Task: estimate the r2SCAN+rVV10 result for MgCoSb<sub>6</sub> (Pmmm).
Answer: calculated density 6.33 g/cm^3, formation energy with respect to competing phases 127 meV/atom, cohesive energy per atom 3.00 eV/atom and DOS at E<sub>F</sub> 0.18 per eV per atom

Q: What does r²SCAN give for AgGaS<sub>2</sub> (I4/mcm)?
A: The calculated density is 4.98 g/cm^3, the formation energy with respect to competing phases is 78 meV/atom and the cohesive energy per atom is 3.46 eV/atom.
Measurements on AgGaS2 (I-42d) find a density of 4.58 g/cm³.

Q: What does optB86b-vdW give for Mg<sub>2</sub>Ti (P-3m1)?
A: The calculated density is 2.69 g/cm^3, the formation energy with respect to competing phases is 165 meV/atom and the DOS at E<sub>F</sub> is 0.78 per eV per atom.

Q: What does r²SCAN give for Mn<sub>2</sub>FeAl<sub>8</sub> (Cmcm) (spin-restricted)?
A: The calculated density is 4.18 g/cm^3, the cohesive energy per atom is 3.76 eV/atom and the DOS at E<sub>F</sub> is 0.634 per eV per atom.

Q: What does r²SCAN give for MgCoC (P3m1)?
A: The calculated density is 3.86 g/cm^3, the formation energy with respect to competing phases is 61 meV/atom, the cohesive energy per atom is 4.62 eV/atom and the DOS at E<sub>F</sub> is 0.46 per eV per atom.

Q: What does r²SCAN give for In2B (P6/mmm)?
A: The calculated density is 6.90 g/cm^3, the formation energy with respect to competing phases is 236 meV/atom, the cohesive energy per atom is 3.43 eV/atom and the DOS at E<sub>F</sub> is 0.39 per eV per atom.

Task: estimate the r²SCAN result for Pt<sub>4</sub>Ge<sub>5</sub> (P2<sub>1</sub>/m).
Answer: calculated density 12.30 g/cm^3, formation energy with respect to competing phases 6 meV/atom, cohesive energy per atom 5.11 eV/atom and DOS at E<sub>F</sub> 0.25 per eV per atom

Q: What does r2SCAN+rVV10 give for In2TeSe5 (P1)?
A: The calculated density is 5.51 g/cm^3, the formation energy with respect to competing phases is 23 meV/atom and the cohesive energy per atom is 3.07 eV/atom.

Task: estimate the r2SCAN+rVV10 result for Pd<sub>6</sub>AuHg<sub>9</sub>Te<sub>2</sub> (P-4m2).
Answer: calculated density 12.25 g/cm^3, formation energy with respect to competing phases 50 meV/atom, cohesive energy per atom 2.51 eV/atom and DOS at E<sub>F</sub> 0.29 per eV per atom

Task: estimate the r²SCAN result for Y<sub>2</sub>Ir<sub>3</sub>In (R-3m).
Answer: calculated density 12.60 g/cm^3, formation energy with respect to competing phases 130 meV/atom, cohesive energy per atom 6.04 eV/atom and DOS at E<sub>F</sub> 0.65 per eV per atom

Task: estimate the r²SCAN result for tetragonal V<sub>5</sub>Si<sub>3</sub>.
Answer: calculated density 5.41 g/cm^3, formation energy with respect to competing phases 35 meV/atom, cohesive energy per atom 5.26 eV/atom and DOS at E<sub>F</sub> 0.51 per eV per atom
Experiment gives it a density of 5.27 g/cm³ (specific gravity).

Q: What does r2SCAN+U give for Be2V(PO4)2 (P-3c1)?
A: The calculated density is 3.24 g/cm^3 and the formation energy with respect to competing phases is -28 meV/atom.

Q: What does r²SCAN give for Ti<sub>2</sub>TaVN<sub>6</sub> (P-4m2)?
A: The calculated density is 6.38 g/cm^3, the formation energy with respect to competing phases is 95 meV/atom, the cohesive energy per atom is 6.39 eV/atom and the DOS at E<sub>F</sub> is 0.27 per eV per atom.

Task: estimate the r²SCAN result for CaLa<sub>2</sub>ZrSe<sub>6</sub> (P2<sub>1</sub>/c).
Answer: calculated density 5.32 g/cm^3, formation energy with respect to competing phases 42 meV/atom and cohesive energy per atom 5.17 eV/atom

Task: estimate the r²SCAN result for Nb4WMo2Bi (Pmmm).
Answer: calculated density 11.15 g/cm^3, formation energy with respect to competing phases 200 meV/atom, cohesive energy per atom 5.80 eV/atom and DOS at E<sub>F</sub> 0.76 per eV per atom

Q: What does r²SCAN give for Ga<sub>5</sub>Ge<sub>3</sub> (C2/m)?
A: The calculated density is 5.63 g/cm^3, the formation energy with respect to competing phases is 48 meV/atom, the cohesive energy per atom is 3.18 eV/atom and the DOS at E<sub>F</sub> is 0.16 per eV per atom.

Task: estimate the r²SCAN result for AlSeF<sub>7</sub> (P1) (spin-restricted).
Answer: calculated density 2.96 g/cm^3 and cohesive energy per atom 4.04 eV/atom

Q: What does r²SCAN give for La3TiBi5 (P63/mcm)?
A: The calculated density is 9.26 g/cm^3, the formation energy with respect to competing phases is -1 meV/atom, the cohesive energy per atom is 4.04 eV/atom and the DOS at E<sub>F</sub> is 0.33 per eV per atom.

Q: What does r2SCAN+rVV10 give for Bi<sub>2</sub>CuInO<sub>6</sub> (Pbca)?
A: The calculated density is 8.51 g/cm^3, the formation energy with respect to competing phases is 30 meV/atom and the cohesive energy per atom is 4.21 eV/atom.

Q: What does r²SCAN give for Ti<sub>5</sub>TaB<sub>9</sub> (Cmcm)?
A: The calculated density is 6.09 g/cm^3, the formation energy with respect to competing phases is 1 meV/atom, the cohesive energy per atom is 6.84 eV/atom and the DOS at E<sub>F</sub> is 0.24 per eV per atom.

Task: estimate the r²SCAN result for RuAl<sub>3</sub> (P4<sub>2</sub>/mnm).
Answer: calculated density 4.38 g/cm^3, formation energy with respect to competing phases 79 meV/atom and cohesive energy per atom 4.79 eV/atom

Q: What does r2SCAN+rVV10 give for ScTaO<sub>3</sub>S (P4/nmm)?
A: The calculated density is 7.30 g/cm^3, the formation energy with respect to competing phases is 191 meV/atom and the cohesive energy per atom is 6.87 eV/atom.

Q: What does r2SCAN+rVV10 give for MgMn<sub>2</sub>Rh<sub>2</sub>P<sub>4</sub> (P2<sub>1</sub>/m)?
A: The calculated density is 5.65 g/cm^3, the cohesive energy per atom is 4.41 eV/atom and the DOS at E<sub>F</sub> is 0.323 per eV per atom.

Q: What does r²SCAN give for Bi<sub>2</sub>O<sub>3</sub> (Pnnm) (spin-restricted)?
A: The calculated density is 8.07 g/cm^3 and the cohesive energy per atom is 3.82 eV/atom.
Experimentally, Bi2O3 (P21/c) has a cohesive energy of 3.61 eV per atom (heats of formation). Experimentally, Bi2O3 (α, P21/c) has a density of 9.2 g/cm³ (directly measured density).